HSE06 hybrid DFT predicts that an N vacancy decorated with 2 H atoms in the interfacial region of Si₃N₄ on the polar faces of GaN (6.0 Å from the Si₃N₄/N-face GaN(0001̄) interface (interface 2), on the GaN side) (remark: one site in one model; not checked against measurements) has a binding energy (positive if bound) relative to 2 separate atoms of interstitial H 4.9 Å into the GaN (Fermi level at the CBM of GaN) of 2.99 eV.